Calculated properties

GdNiP (0001) (P6_3/mmc, no. 194), terminated by a half-occupied layer of Gd over NiP, pattern: 2 of 2 that end so by r2SCAN -> tensile surface stress averaged over directions 0.6 N/m
MnB4 (110) (Immm, no. 71), terminated by 2 B over Mn by r2SCAN -> tensile surface stress averaged over directions 1.0 N/m
Fe5Co (Cmmm), (010) surface, ending in 2 Fe over FeCo by r2SCAN -> tensile surface stress averaged over directions 1.9 N/m
CaY4Bi5 (010) (Immm, no. 71), terminated by CaY4Bi5 over CaY4Bi5 by r2SCAN+rVV10 -> tensile surface stress averaged over directions 1.1 N/m
BaSn (110) (Cmcm, no. 63), terminated by Ba over Sn by r2SCAN -> tensile surface stress averaged over directions 0.6 N/m
LaPt2ZnSi (112) (P4/nmm, no. 129), terminated by Si over Pt by r2SCAN -> tensile surface stress averaged over directions 0.9 N/m
Y7Au2Te2 (010) (Imm2, no. 44), terminated by a half-occupied layer of YTe2 over Y by r2SCAN -> tensile surface stress averaged over directions 0.7 N/m
ThCr2Si2-type HoIr2Si2 (001), terminated by a half-occupied layer of Ho over Si by r2SCAN -> tensile surface stress averaged over directions 0.8 N/m
Cs2TaCl6 (111) (Fm-3m, no. 225), terminated by Cs over 3 Cl by r2SCAN+rVV10 -> tensile surface stress averaged over directions 0.2 N/m
Zr2Cr3Mn (110) (C2/m, no. 12), terminated by a half-occupied layer of Cr over Zr by r2SCAN -> tensile surface stress averaged over directions 0.5 N/m
Magnéli phase V7O13 (001), terminated by O over V2O, O and O by r2SCAN -> tensile surface stress averaged over directions 1.1 N/m
Mo3B2 (100) (P4/mbm, no. 127), terminated by Mo over B by r2SCAN -> tensile surface stress averaged over directions 3.8 N/m
åkermanite (Ca2MgSi2O7), (001) surface plane, terminated by a half-occupied layer of Ca over 2 O by r2SCAN -> tensile surface stress averaged over directions -2.1 N/m
ZnV3O8 (110) (Iba2, no. 45), terminated by O over O and 2 O by r2SCAN+U -> tensile surface stress averaged over directions 3.6 N/m
Zr6NiBi2 (10-10) (P-62m, no. 189), terminated by Zr over Bi by r2SCAN -> tensile surface stress averaged over directions 0.1 N/m
TiPtAl (10-12) (P6_3/mmc, no. 194), terminated by PtAl over 2 Ti by r2SCAN -> tensile surface stress averaged over directions 1.8 N/m